Formula  Space group  Functional  Volume per atom [Å3/atom]
Mo2IrNi  Pmm2  r²SCAN+SOC  13.9